- BaBi$_2$Po$_7$ (R-3m): r2SCAN+rVV10 net magnetic moment μ 0.00 Bohr magnetons per atom
- UB$_2$O$_6$ (C2/c): r2SCAN+rVV10 net magnetic moment μ 0.00 Bohr magnetons per atom